Calculated properties

At the DFT-PBEsol level, the band of the bend of CH bonded to two C and Ru (mixed with the C-C stretch of CH bonded to two C and Ru; the highest in wavenumber of 7 such; 3 modes per cell) at the reacting site after the step RuCp2 → C10H9Ru* + H* (RuCp2 dissociates at a C-H bond of a ring) on Ir(111) surface with a (2×2) overlayer of O in fcc hollows at 0.25 ML coverage (1.0 nm² cell) (remark: not checked against measurements; the product may have lower forms) shows an absolute IR intensity A per cell (E-field perpendicular to the surface) of 3.8 km/mol.